DFT results

Q: What does DFT-HSE06 give for MgSb2Te4 (R-3m)?
A: The calculated bandgap energy is 0.77 eV.

Task: estimate the r²SCAN+rVV10 result for phase Egg (AlSiO₃(OH)).
Answer: magnetization M 0.00 μB per atom